Calculated properties

Task: estimate the PBEsol on r²SCAN geometries result for a chromium substitutional on titanium in titanium monosilicide (Pnma) (Δμi ≤ 0 and vacancy E_f ≥ 0 as the only bounds on the rich limits, no limits from other compounds) (remark: not checked against measurements).
Answer: solution energy of Cr under Ti-rich conditions, relative to bulk Cr 1.85 eV and solution energy of Cr under Si-rich conditions, relative to bulk Cr 0.14 eV

Q: What does r²SCAN-D4//ωB97X-D3(BJ) give for the gas-phase dissociative electron attachment e⁻ + Cr(CO)4(NMe3) → Cr(CO)4⁻ + NMe3 (remark: not checked against measurements)?
A: The thermochemical onset at 0 K is -0.44 eV.

Task: estimate the RPBE on rescaled r²SCAN geometries result for one additional C atom incorporated in an amorphous Ru72B28 matrix (single cell, lowest-energy configuration, local environment Ru (2.01, 2.02, 2.04, 2.08, 2.09, 2.28 Å), no ZPE) (remark: not checked against measurements; a learned potential made the glass).
Answer: E_sol per atom at the most stable site, diamond reference 0.26 eV

Task: estimate the PBEsol result for (Mg,W)-codoped Hf0.5Zr0.5O2 in the non-polar Pbcn phase, with Mg on 6.25% and W on 6.25% of cation sites (fully relaxed Hf14Zr14Mg2W2O64 supercell, one special quasi-random structure) (remark: not checked against measurements).
Answer: energy difference from the polar Pca2_1 phase, E − E(Pca2_1) 54.2 meV per formula unit

Task: estimate the rev-vdW-DF2 result for Ru(tmm)(CO)3 adsorbed on Al-terminated RuAl(100) precovered with 22.3 Ru per nm² (1.61 nm² cell, tmm: trimethylenemethane) (remark: this method missed its lab check on clean surfaces; an adsorbed state may be short-lived; it may split as it lands; the search may have missed a lower arrangement of the layer; it binds differently on the clean surface).
Answer: change in adsorption energy relative to the clean surface (positive = weaker binding) -3.91 eV

Q: What does r2SCAN give for an O atom (bonded to 1 In and 3 Zn; 3.09 Å from the defect) at an O vacancy (charge 0; the missing O was bonded to 2 In and 1 Zn; nearest metals Zn at 1.6 Å, In at 1.7 Å, In at 1.8 Å, In at 3.3 Å and Zn at 3.6 Å) in amorphous In-Zn mixed oxide with a molar In-to-Zn ratio of 1:2 (remark: such values missed their lab check; a learned potential made the glass)?
A: The C_Q(¹⁷O) is -2.44 MHz and the EFG tensor asymmetry is 0.82.

Task: estimate the r²SCAN molecular dynamics result for one impact of a neutral 5 eV Cl atom on clean W(110) surface (incidence along the surface normal, impact parameter 0.87 Å with respect to first-layer W and 0.84 Å with respect to W at 2.1 Å depth, surface temperature 0 K, depth counted downward from the top host atom) (remark: one trajectory, not a mean).
Answer: projectile nearest-neighbour distance after 1.3 fs 3.58 Å, projectile nearest-neighbour distance after 11.4 fs 2.97 Å, projectile nearest-neighbour distance after 20.9 fs 2.36 Å, projectile nearest-neighbour distance after 32.9 fs 1.77 Å, projectile nearest-neighbour distance after 34.9 fs 1.76 Å and projectile nearest-neighbour distance after 46.4 fs 2.25 Å

Task: estimate the PBEsol on HSE06 geometries result for a silicon substitutional on arsenic complexed with a vacant arsenic site in gallium arsenide (charge -1, spin 1/2, about C1 symmetry, nucleus: Ga with 3 As at 2.50 to 2.62 Å and 1 Ga at 2.90 Å, 3.58 Å from the atom with the most spin) (remark: this charge is never the stable one).
Answer: Voronoi spin population of the atom 0.043 electrons

Task: estimate the r²SCAN-D4/SMD//B3LYP-D4 result for aqueous Si–N bond breaking in Si(OH)3–NHSi(OH)3 (model cluster for silicon nitride) by the HO2⁻ ion without breaking its O–O bond (1 M etchant, 3 more waters treated explicitly, associative channel) (remark: this method missed its lab check).
Answer: reactant-complex free energy at 25 °C, referenced to the free reactants -26.8 kJ/mol, G(TS1) − G(separated reactants) for Si–O formation at 25 °C 14.0 kJ/mol, free energy of intermediate 1 (adduct) at 25 °C with respect to the separated reactants -1.7 kJ/mol, Gibbs free energy change from the isolated reactants to the second transition state (hydrogen transfer) at 25 °C 14.4 kJ/mol, ΔG(separated reactants → adduct Int2) at 25 °C -13.2 kJ/mol and free energy of the third transition state (Si-N bond breaking) with respect to the isolated reactants at 25 °C -2.6 kJ/mol

Q: What does r2SCAN give for a free-standing 0.87 nm thick (111) film of TiSi2 (Fddd) (with a the shortest axis and c the longest, 14 atomic layers, both faces Si-terminated and cut 0.28 Å above the next Si layer, with 4.4 Cl atoms/nm² adsorbed in an ordered layer on the top face, 300 K, current along [1-10]) (remark: not checked against measurements)?
A: The Sharvin conductance per unit width with EF shifted by -0.2 eV is 5.35 G₀/nm, the Sharvin conductance per unit width with EF shifted by -0.1 eV is 3.86 G₀/nm, the Sharvin conductance per unit width with EF shifted by +0.1 eV is 4.42 G₀/nm and the Sharvin conductance per unit width with EF shifted by +0.2 eV is 3.92 G₀/nm.

Task: estimate the PBEsol result for a W adatom on Ti(0001) (remark: the same calculation in r2SCAN+rVV10 missed its lab check on metal adatoms; the program warned about an electronic state; functionals disagree on its spin).
Answer: adatom adsorption energy E_ads (gas-phase atom as zero, negative if bound) -6.806 eV

Task: estimate the r2SCAN result for Zn on Ti's site in anatase TiO2 (I41/amd) (net spin 2 μB at charge +2 and 1 μB at charge +1) (remark: the same atoms are lower as another defect; one charge would lose its carrier to a band; from an extrapolated curve; such barriers missed their lab check, and real ones can be far lower).
Answer: classical activation energy for electron capture at charge +2, from the CC diagram 0.48 eV

Q: What does r2SCAN give for molecular O2 at an interstitial site in a-InGaZnO4 generated with a cooling rate of 3 K/ps (remark: a learned potential made the glass; not checked against measurements; it may sooner change its charge at most sites; a lower hop is often missed; one hop doesn't show how mobile it is; the sites that gave a value needn't be typical)?
A: The SD of the minimum one-step O2 hopping barrier across sites bordering voids (charge state 0) is 0.75 eV.

Task: estimate the harmonic transition-state theory on RPBE//rev-vdW-DF2 result for the reaction OH* → H* + O* on Rh(211) precovered with 7.5 C per nm² (1.07 nm² cell) (remark: the surface itself rearranges; the search may have missed a lower arrangement of the layer; may include a further rebuilding of the surface).
Answer: log10 k_fwd (s⁻¹) at 200 °C -0.7, log10 k_fwd (s⁻¹) at 300 °C 1.7, log10 k_fwd (s⁻¹) at 400 °C 3.3 and common logarithm of the rate constant of the back reaction in s⁻¹ per site, at 300 °C and unit coverages 3.3

Task: estimate the PBEsol on HSE06 geometries result for a sulfur substitutional on nitrogen complexed with a vacant nitrogen site in aluminum nitride (charge -1, spin 1/2, about C1 symmetry, nucleus: N with 4 Al at 1.86 to 1.97 Å, 1.97 Å from the atom with the most spin).
Answer: isotropic ¹⁴N hfcc 27.1 MHz, dipolar hyperfine coupling T of ¹⁴N (A∥ = A_iso + 2T) 2.30 MHz, ¹⁴N quadrupole coupling constant e²qQ/h -0.28 MHz and Voronoi spin population of the atom 0.059 electrons

Task: estimate the ωB97M-V/C-PCM//B3LYP-D4 result for the aqueous cleavage of the Si-O bond of Si(OH)3-OC(O)CH3 (a cluster model of deposited SiO2) by F⁻ (1 M etchant, 3 more waters treated explicitly, associative channel) (remark: this method missed its lab check).
Answer: maximum Gibbs energy rise from the reactants or any minimum to a later transition state at 25 °C 24.2 kJ/mol and log10 k (Eyring, per bond, k in s⁻¹, 25 °C, 1 M etchant) 8.6

Q: What does HSE06 on r²SCAN geometries give for C_As at the As core of the 90° Shockley partial dislocation in aluminum arsenide (F-43m) (Burgers vector 1/6⟨112⟩, line along ⟨110⟩, glide plane (111), core structure: glide set, with the double-period reconstruction, one defect per 16.1 Å of line) (remark: the same calculation in r2SCAN missed its lab check in Si; includes the potential of a charged line, which depends on the cell)?
A: The defect–dislocation binding energy at EF = EV + 0.77 eV, positive for attraction is 0.98 eV and the defect–dislocation binding energy at EF = EV + 1.45 eV, positive for attraction is 0.98 eV.

Task: estimate the PBEsol ΔSCF on r²SCAN+rVV10 geometries result for a surface O atom (bonded to Si, and to W of the adsorbate; 0.1 Å above the adsorbate-free surface's top heavy atom) beside the adsorbed product of the step O-WF5* + H2O2 → O-WF4(OOH)* + HF (earlier: WF6 binds at O-H and loses F as HF) on α-cristobalite SiO2(101) with 4.9 single silanols per nm² (coverage 0.61 per nm²) (remark: its lab check passed, but had no case like this; the product may have lower forms).
Answer: BE(O 1s) relative to E_vac of the surface prior to adsorption (single-line experimental calibration) 538.14 eV and O 1s binding energy shift relative to the substrate peak 0.20 eV

Q: What does PBEsol give for a 6-atom Pd cluster on CH3-terminated Si(111), with one CH3 per top-layer Si atom (most stable configuration found, no reaction with the surface) (remark: the same calculation in r2SCAN+rVV10 missed its lab check; may include a change of the surface itself; an atom lies within the surface; includes a change of depth between the clusters; rests on an intact structure that is metastable against reacting with the surface)?
A: The energy cost of dividing into two surface-bound clusters with 4 and 2 atoms is -8.97 eV.

Q: What does binary-encounter-Bethe (BEB) theory on G0W0 levels//ωB97X-D3(BJ) give for gaseous PMe2(OtBu) (name: (tert-butoxy)dimethylphosphine) (remark: not checked against measurements)?
A: The ⟨σ_ion v⟩ for Maxwellian electrons at kT_e = 2 eV is 6.2e-16 m³/s, the ⟨σ_ion v⟩ for Maxwellian electrons at kT_e = 3 eV is 4.8e-15 m³/s, the ⟨σ_ion v⟩ for Maxwellian electrons at kT_e = 5 eV is 3.1e-14 m³/s and the ⟨σ_ion v⟩ for Maxwellian electrons at kT_e = 10 eV is 1.6e-13 m³/s.

Task: estimate the r2SCAN result for tungsten carbide (P-6m2) (WC-type, equibiaxial tensile strain in the (0001) plane, relaxed along the plane normal) (remark: past the first instability in r2SCAN).
Answer: lowest Christoffel eigenvalue ρv² over all propagation directions (16% biaxial strain) 46.5 GPa

Task: estimate the HSE06 result for a •N≡Al2Ga dangling bond with an added F, near the interface of Si3N4 on polar-face Al0.25Ga0.75N (d = 1.0 Å into Al0.25Ga0.75N, interface 2: N-polar Al0.25Ga0.75N(000-1)/Si3N4) (remark: one site in one model; shallow levels aren't counted; a lower structure may be missing; the passivant doesn't stay bonded at the defect; the defect moves or rebonds away from this site; a nearby site is lower; a lower state of another sort isn't counted; its depth differs with its charge).
Answer: q(EF = E_VBM), Al0.25Ga0.75N 0.00 e and lowest-energy charge state with the Fermi level at the Al0.25Ga0.75N CBM -2 e

Q: What does HSE06 give for a gallium substitutional on magnesium complexed with a titanium substitutional on magnesium in magnesium oxide (charge-state-specific ground-state geometry) (remark: the pair may not be bound; not checked against measurements)?
A: The (+2/+1) level relative to the valence band maximum is 4.55 eV, the pressure coefficient of ε(+2/+1) − EV is 1 meV/GPa and the d(EC − ET)/dp, +2/+1 level is 63 meV/GPa.

Task: estimate the rev-vdW-DF2 result for HCOOH(a) → HCOO(a) + H(a) on Ru(10-15) precovered with 1.2 2,4-dimethylpentadienyl/nm² (1.69 nm² cell, dmpd: 2,4-dimethylpentadienyl) (remark: this method missed its lab check on clean surfaces' barriers; the clean surface's cell may differ in width).
Answer: ΔETS relative to the clean surface (gas-phase reference for both) -0.05 eV